Computed values

## orthorhombic strontium ferrate(IV) (C222₁, orthorhombic)
r²SCAN+U shifted to the HSE06 gap results
long-wavelength limit of the optical refractive index n∞: 3.12
high-frequency dielectric constant: 9.75
n(589 nm): 2.75
birefringence in the long-wavelength limit: 0.396
Δn at 589 nm: 1.801
direct absorption edge (α = 1 μm⁻¹): 1.04 eV

## Ti4VGa5 (P4/mmm)
r²SCAN with spin–orbit coupling results
V orbital moment for magnetization along the c axis: -0.024 Bohr magnetons
m_orb(V) for M ∥ a: -0.021 Bohr magnetons

## rhombohedral Sc₄PtCu₂Zn (R3̄m, rhombohedral)
r²SCAN results
cell volume per atom: 17.5 Å3/atom

## Ca2Au4Al3Sn (P-4m2)
r²SCAN results
worst-axis ρ0λ: 31.5 ×10⁻¹⁶ Ω m²

## monoclinic Rb₂InPuCl₆ (P2₁/c, monoclinic)
r²SCAN+rVV10 shifted to the HSE06 gap results
direct absorption edge (α = 1 μm⁻¹): 3.38 eV
calculated energy difference ΔE (absorption onset minus band gap): 0.34 eV
direct absorption edge (α = 10 μm⁻¹): 4.42 eV
589 nm absorption coefficient due to k-conserving transitions: 0.00 per μm
ideal solar conversion efficiency of a 0.5 micron thick PV cell without phonon-assisted absorption: 1.0 %

## monoclinic Rb₂Si₂S₅ (C2/c, monoclinic)
HSE results
calculated band gap: 4.38 eV

## cubic Sc₆In₂BO (Fm3̄m, cubic)
r²SCAN results
real part of the dielectric function at 633 nm: 12
Im(ε) at 633 nm: 17

## monoclinic Sc₂Pd₂Si (C2/c, monoclinic)
r²SCAN results
average QTAIM charge of Sc: 1.60 e
average QTAIM charge of Pd: -1.19 e
average QTAIM charge of Si: -0.82 e